r2SCAN ΔSCF run on In-Ga-O in the amorphous phase (In:Ga at. ratio 3:1), Ga atom (neighbours O at 1.81, 1.82, 1.85 and 1.91 Å; nearest metal In at 3.05 Å; 3.91 Å from the defect) at interstitial H (charge +1; as a hydroxyl; nearest metals In at 2.8 Å, Ga at 2.9 Å, In at 2.9 Å, In at 3.1 Å and In at 3.1 Å) (remark: not checked against measurements; a learned potential made the glass; includes a lasting rearrangement of the glass; without the cell's charged background, about 0.2 eV higher per unit of positive charge) finished: core-electron binding energy shift ΔCEBE of Ga 2p from the Ga mean in the defect-free film = 0.18 eV